First-principles data

Task: estimate the LC-ωPBE-D3(BJ)/SMD//B3LYP-D4 result for the aqueous cleavage of the Si-C bond of Si(CH2SiH3)2F-CH2SiH3 (a cluster model of SiC or SiCO) by water (3 further explicit waters, in pure water, associative path) (remark: this method missed its lab check).
Answer: free energy of the pre-reaction complex with respect to the isolated reactants at 25 °C 22.3 kJ/mol, free energy of the Si–O bond-forming transition state TS1 relative to the isolated reactants at 25 °C 120.2 kJ/mol, Gibbs energy change from the separated reactants to the first intermediate (adduct) at 25 °C 109.7 kJ/mol, relative Gibbs energy of the adduct INT2 (25 °C, separated reactants as zero) 113.3 kJ/mol, Gibbs energy of the third transition state relative to the separated reactants (Si-C breaks and 2 H transfers, 25 °C) 190.9 kJ/mol and product-complex free energy at 25 °C, referenced to the free reactants -64.5 kJ/mol

Task: estimate the LC-ωPBE-D3(BJ)/SMD//B3LYP-D4 result for silicon–carbon bond cleavage by the F⁻ ion in water for SiC or SiCO modeled as the cluster Si(OH)3-C(SiH3)3 (3 additional explicit water molecules, 1 M etchant, associative mechanism) (remark: this method missed its lab check).
Answer: free energy of the pre-reaction complex with respect to the isolated reactants at 25 °C 10.9 kJ/mol, free energy of the Si–F bond-forming transition state TS1 relative to the isolated reactants at 25 °C 55.5 kJ/mol, Gibbs free energy of the intermediate (adduct) relative to the separated reactants at 25 °C 50.4 kJ/mol, ΔG‡(TS2) with respect to the separated reactants for Si–C scission with H transfer at 25 °C 97.7 kJ/mol and product-complex free energy at 25 °C, referenced to the free reactants -33.1 kJ/mol

Task: estimate the PBE0-D3(BJ)/SMD//B3LYP-D4 result for the reaction in water of the OH⁻ anion with the silicon nitride model compound Si(NHSiH3)2(NH2)-NHSiH3 to break the Si–N bond (3 additional explicit water molecules, 1 M etchant, associative mechanism) (remark: this method missed its lab check).
Answer: free energy of the pre-reaction complex with respect to the isolated reactants at 25 °C 27.4 kJ/mol, free energy of the Si–O bond-forming transition state TS1 relative to the isolated reactants at 25 °C 57.6 kJ/mol, Gibbs energy change from the separated reactants to the first intermediate (adduct) at 25 °C 33.3 kJ/mol, G(TS2) − G(separated reactants) for H transfer at 25 °C 55.1 kJ/mol, relative Gibbs energy of the adduct INT2 (25 °C, separated reactants as zero) 54.7 kJ/mol and product-complex free energy at 25 °C, referenced to the free reactants -27.4 kJ/mol

Task: estimate the r2SCAN-D4/SMD//B3LYP-D4 result for the hydrolytic cleavage in water of the silicon–bromine bond on a halogen-etched silicon surface modeled as a SiH(SiH3)2–Br cluster (model with 3 extra explicit waters, reacting associatively in pure water) (remark: this method missed its lab check).
Answer: free energy of the pre-reaction complex with respect to the isolated reactants at 25 °C 19.7 kJ/mol, Gibbs free energy of the intermediate (adduct) relative to the separated reactants at 25 °C 9.8 kJ/mol, Gibbs free energy of TS2 (Si–Br bond cleavage with H transfer) relative to the separated reactants at 25 °C 5.8 kJ/mol and product-complex free energy at 25 °C, referenced to the free reactants -13.7 kJ/mol

Task: estimate the PBE0-D3(BJ)/SMD//B3LYP-D4 result for the Si–O bond-breaking reaction of SiH2(SiH3)-OH (a cluster representing silicon) with HF in water (3 additional explicit water molecules, 1 M etchant, associative mechanism) (remark: this method missed its lab check).
Answer: free energy of the pre-reaction complex with respect to the isolated reactants at 25 °C 15.3 kJ/mol, Gibbs energy change from the separated reactants to the first intermediate (adduct) at 25 °C 53.8 kJ/mol, relative Gibbs energy of the adduct INT2 (25 °C, separated reactants as zero) 13.0 kJ/mol and product-complex free energy at 25 °C, referenced to the free reactants 13.2 kJ/mol

Task: estimate the LC-ωPBE-D3(BJ)/SMD//B3LYP-D4 result for Si-H bond cleavage in Si(SiH3)(SnH3)(OH)-H (SiGeSn cluster model) by aqueous HF (3 additional explicit water molecules, 1 M etchant, associative mechanism) (remark: this method missed its lab check).
Answer: free energy of the pre-reaction complex with respect to the isolated reactants at 25 °C 16.8 kJ/mol, G(TS1) − ΣG(isolated reactants) at 25 °C (Si–F bond formation and 2 H transfers) 61.0 kJ/mol, Gibbs free energy of the intermediate (adduct) relative to the separated reactants at 25 °C 51.0 kJ/mol, ΔG‡ of TS2 (Si–H scission with H transfer, 25 °C) measured from the separated reactants 70.0 kJ/mol and product-complex free energy at 25 °C, referenced to the free reactants -65.2 kJ/mol

Task: estimate the r2SCAN-D4/SMD//B3LYP-D4 result for Si-O cleavage by aqueous HF/CH3COOH in a SiF3-OSi(OH)3 cluster representing SiO2 (1 M pre-complexed etchant, +3 explicit H2O, associative route) (remark: this method missed its lab check).
Answer: free energy of the pre-reaction complex with respect to the isolated reactants at 25 °C 5.2 kJ/mol, relative Gibbs energy of TS1 (Si-F bond forming and H transfer, 25 °C, separated reactants taken as zero) 19.4 kJ/mol, Gibbs energy change from the separated reactants to the first intermediate (adduct) at 25 °C -7.8 kJ/mol, G_rel(TS2) at 25 °C (Si–O bond making, isolated reactants = 0) 11.6 kJ/mol, relative Gibbs energy of the adduct INT2 (25 °C, separated reactants as zero) -6.3 kJ/mol and TS3 free energy referenced to the free reactants (H transfer, 25 °C) -2.9 kJ/mol

Task: estimate the PBE0-D3(BJ)/SMD//B3LYP-D4 result for HF2⁻-induced splitting of Si(CH3)2(NH2)-NHSiH3 (SiCN model cluster) at its Si–N bond under aqueous conditions (3 additional explicit water molecules, 1 M etchant, associative mechanism) (remark: this method missed its lab check).
Answer: free energy of the pre-reaction complex with respect to the isolated reactants at 25 °C 10.8 kJ/mol, free energy of the Si–F bond-forming transition state TS1 relative to the isolated reactants at 25 °C 59.4 kJ/mol, Gibbs energy change from the separated reactants to the first intermediate (adduct) at 25 °C -4.0 kJ/mol, relative Gibbs energy of the adduct INT2 (25 °C, separated reactants as zero) 65.6 kJ/mol and product-complex free energy at 25 °C, referenced to the free reactants -15.0 kJ/mol

Q: What does ωB97M-V/SMD//B3LYP-D4 give for the aqueous cleavage of the Ge-H bond of GeH(GeH3)2-H (a cluster model of germanium) by HF with H3O⁺ (3 further explicit waters, etchant at 1 mol/L, its parts already together, direct path with no adduct) (remark: this method missed its lab check)?
A: The free energy of the pre-reaction complex with respect to the isolated reactants at 25 °C is 29.5 kJ/mol, the Gibbs energy of the activated complex minus that of the isolated reactants at 25 °C (Ge–F formation and Ge–H rupture with 3-fold hydrogen transfer) is 131.8 kJ/mol and the product-complex free energy at 25 °C, referenced to the free reactants is 6.8 kJ/mol.

Task: estimate the LC-ωPBE-D3(BJ)/SMD//B3LYP-D4 result for the cleavage of the Si–N bond by HF in water for the Si(NH2)3-N(CH3)SiH3 cluster model of SiCN (3 additional explicit water molecules, 1 M etchant, associative mechanism) (remark: this method missed its lab check).
Answer: free energy of the pre-reaction complex with respect to the isolated reactants at 25 °C -9.7 kJ/mol, free energy of the Si–F bond-forming transition state TS1 relative to the isolated reactants at 25 °C 12.8 kJ/mol, Gibbs energy change from the separated reactants to the first intermediate (adduct) at 25 °C -37.9 kJ/mol, relative Gibbs energy of the adduct INT2 (25 °C, separated reactants as zero) 1.0 kJ/mol, TS3 free energy referenced to the free reactants (H transfer, 25 °C) 3.7 kJ/mol and Gibbs energy ΔG at 25 °C of the third intermediate (an adduct) referenced to infinitely separated reactants -12.2 kJ/mol

Task: estimate the LC-ωPBE-D3(BJ)/SMD//B3LYP-D4 result for HF2⁻-mediated Si–Si scission of SiH2(OH)-Si(GeH3)3 (a cluster representing SiGe) in aqueous medium (3 additional explicit water molecules, 1 M etchant, associative mechanism) (remark: this method missed its lab check).
Answer: free energy of the pre-reaction complex with respect to the isolated reactants at 25 °C 28.2 kJ/mol, free energy of the Si–F bond-forming transition state TS1 relative to the isolated reactants at 25 °C 61.8 kJ/mol, Gibbs energy change from the separated reactants to the first intermediate (adduct) at 25 °C 36.1 kJ/mol, G(TS2) − G(separated reactants) for the Si–Si bond-breaking step at 25 °C 65.6 kJ/mol, Gibbs energy of the 2nd intermediate with respect to the infinitely separated reactants at 25 °C (bond ruptured, new group attached to the centre) 55.8 kJ/mol and TS3 free energy referenced to the free reactants (H transfer, 25 °C) 55.1 kJ/mol

Task: estimate the ωB97M-V/SMD//B3LYP-D4 result for the aqueous cleavage of the Al-N bond of Al(OH)2(H2O)-NHAl(OH)2(H2O) (a cluster model of AlN) by H2PO4⁻ (3 further explicit waters, etchant at 1 mol/L, a path on which the metal first binds the new group) (remark: this method missed its lab check; includes the metal's uptake of water; the metal may hold too few waters; forms with a further bridge, which can be much lower, were left out).
Answer: free energy of the pre-reaction complex with respect to the isolated reactants at 25 °C -19.4 kJ/mol, free energy of the Al–O bond-forming transition state TS1 relative to the isolated reactants at 25 °C 5.2 kJ/mol, Gibbs free energy of the intermediate (bond intact, new non-water ligand on the metal) relative to the separated reactants at 25 °C -40.9 kJ/mol, Gibbs free energy of TS2 (Al–N bond cleavage) relative to the separated reactants at 25 °C 3.1 kJ/mol and product-complex free energy at 25 °C, referenced to the free reactants -75.1 kJ/mol

Task: estimate the r2SCAN-D4/SMD//B3LYP-D4 result for the aqueous cleavage of the Si-O bond of Si(OH)2F-OSi(OH)3 (a cluster model of SiO2) by OH⁻ with N(CH3)4⁺ (3 further explicit waters, etchant at 1 mol/L, its parts already together, associative path) (remark: this method missed its lab check).
Answer: free energy of the pre-reaction complex with respect to the isolated reactants at 25 °C -53.4 kJ/mol, relative Gibbs energy of TS1 (Si-O bond forming and H transfer, 25 °C, separated reactants taken as zero) -15.9 kJ/mol, Gibbs free energy of the intermediate (adduct) relative to the separated reactants at 25 °C -42.8 kJ/mol, Gibbs free energy of TS2 (Si–O bond cleavage) relative to the separated reactants at 25 °C -7.1 kJ/mol and product-complex free energy at 25 °C, referenced to the free reactants -39.5 kJ/mol

Task: estimate the r2SCAN-D4/SMD//B3LYP-D4 result for the rupture of the Si–N bond of Si(NH2)2F-NHSiH3 (a molecular model of silicon nitride) by a water molecule aided by the H2PO4⁻ anion under aqueous conditions (3 additional explicit water molecules, 1 M etchant, associative mechanism) (remark: this method missed its lab check).
Answer: free energy of the pre-reaction complex with respect to the isolated reactants at 25 °C 8.1 kJ/mol, free energy of the Si–O bond-forming transition state TS1 relative to the isolated reactants at 25 °C 32.3 kJ/mol, Gibbs energy change from the separated reactants to the first intermediate (adduct) at 25 °C 11.7 kJ/mol, relative Gibbs energy of the adduct INT2 (25 °C, separated reactants as zero) -0.8 kJ/mol, Gibbs energy ΔG at 25 °C of the third intermediate (an adduct) referenced to infinitely separated reactants -37.6 kJ/mol and TS4 Gibbs energy ΔG referenced to the separate reactants at 25 °C (transfer of hydrogen) -37.4 kJ/mol

Q: What does r2SCAN-D4/SMD//B3LYP-D4 give for the hydrolytic cleavage in water of the silicon–fluorine bond on a halogen-etched silicon surface modeled as a Si(SiH3)3–F cluster (model with 6 extra explicit waters, reacting associatively in pure water) (remark: this method missed its lab check)?
A: The free energy of the pre-reaction complex with respect to the isolated reactants at 25 °C is 22.4 kJ/mol, the Gibbs free energy of the intermediate (adduct) relative to the separated reactants at 25 °C is 30.9 kJ/mol, the Gibbs free energy of TS2 (Si–F bond cleavage with H transfer) relative to the separated reactants at 25 °C is 50.9 kJ/mol and the product-complex free energy at 25 °C, referenced to the free reactants is 15.8 kJ/mol.

Q: What does LC-ωPBE-D3(BJ)/SMD//B3LYP-D4 give for acid hydrolysis of the Si–N bond in the silicon nitride cluster model Si(NH2)2F-NHSiH3 by H3O⁺ in aqueous solution (4 additional explicit water molecules, 1 M etchant, associative mechanism) (remark: this method missed its lab check)?
A: The free energy of the pre-reaction complex with respect to the isolated reactants at 25 °C is -2.7 kJ/mol, the free energy of the Si–O bond-forming transition state TS1 relative to the isolated reactants at 25 °C is 14.8 kJ/mol, the Gibbs energy change from the separated reactants to the first intermediate (adduct) at 25 °C is -19.3 kJ/mol, the TS3 free energy referenced to the free reactants (H transfer, 25 °C) is -25.5 kJ/mol, the Gibbs energy ΔG at 25 °C of the third intermediate (an adduct) referenced to infinitely separated reactants is -51.8 kJ/mol and the free energy of the Si–N bond-breaking transition state TS4 relative to the isolated reactants at 25 °C is -14.2 kJ/mol.